When B4O3N2 (#1) is calculated with r2SCAN+rVV10, the volume is 9.3 Å³ per atom.
When Zn15In2P12 (zinc indium phosphide) (#22) is calculated with r2SCAN meta-GGA, the formation energy is -0.27 eV per atom.
We ran DFT (PBEsol) on Pr2MgSn4 intermetallic (#62) and found that its volume is 26.8 Å³ per atom.
We ran spin-polarised G0W0 from r2SCAN on FeSbO4 (#65) (start: r²SCAN) and found that its margin from the conduction edge up to the lowest empty d level by G0W0 from r2SCAN is 0.00 eV.
We ran r2SCAN meta-GGA on SrSnN2 (P212121) and found that its density is 5.82 g/cm³, its energy above competing phases is -3 meV/atom and its cohesive energy is 4.15 eV/atom.
We ran r2SCAN meta-GGA on ZrBeSi (zirconium beryllium silicide) (#194) and found that its density is 4.89 g/cm³, its energy above competing phases is -106 meV/atom, its cohesive energy is 5.50 eV/atom and its states at Fermi level is 0.14 per eV per atom. In experiments on ZrBeSi (P63/mmc), the density is 4.95 g/cm³ (filled NiAs type, X-ray diffraction).
We ran HSE06 hybrid DFT on MoO3 (molybdenum oxide) (#159) and found that its net magnetic moment is 0.00 μB per atom.
We ran r2SCAN meta-GGA on the (0001) facet of Ti5LiC4O2 (#164) and found that its surface energy is 0.97 J/m².
When AlNi3Hf3GeAs (#20) is calculated with r2SCAN meta-GGA, the formation energy is -0.77 eV per atom.
We ran r2SCAN+U on Cu2Be5SiO8 (P2/m) and found that its density is 4.36 g/cm³ and its energy above competing phases is 76 meV/atom.
When Ba5AuP3O12 (#176) (temperature: 300) is calculated with HSE06 hybrid DFT, the lattice thermal conductivity along c at 300 K by the Boltzmann equation in HSE06 is 0.71 W/(m K).
When MgCo2V2O8 (magnesium cobalt vanadium oxide) (#12) (temperature: 300) is calculated with Boltzmann equation in the hybrid HSE06, the mean width of the phonons, as a share of their frequency, at 300 K by the Boltzmann equation in HSE06 is 2.29 % and the share of the lattice thermal conductivity that is tunnelling between modes at 300 K by the Boltzmann equation in HSE06 is 7.27 %.
When the (010) facet of LiPaO3 (lithium protactinium oxide) (#63) is calculated with r2SCAN meta-GGA, the surface energy is 0.40 J/m².
When LiAlS2 (lithium aluminum sulfide) (#122) is calculated with r2SCAN meta-GGA, the density is 2.06 g/cm³, the energy above competing phases is -87 meV/atom and the cohesive energy is 4.24 eV/atom.
When the (0001) facet of ErWB4 (erbium tungsten boride) (#191) is calculated with r2SCAN meta-GGA, the surface energy is 2.56 J/m².
We ran r2SCANh on TiLiOF3 (#7) and found that its formation energy is -3.50 eV per atom.